compound & space group & case & theory & isotropic ¹⁷O hyperfine coupling a [MHz] & axial ¹⁷O hyperfine coupling b (A∥ = a + 2b) [MHz] & quadrupole coupling eQVzz/h of ¹⁷O [MHz] & net spin on the atom (in its Voronoi cell) [electrons] \\
\hline
monoclinic hafnium(IV) oxide & P2$_{1}$/c & N$_{\mathrm{O}}$-Si$_{\mathrm{Hf}}$ pair, charge +2, spin 1/2, on the O site with 3 Hf at a mean 2.08 Å, about C1 symmetry, nucleus: O with 3 Hf at 2.04 to 2.13 Å, 2.66 Å from the atom with the most spin & DD-PBE0 on HSE06 geometries & -2.87 & -2.02 & 1.01 & 0.010 \\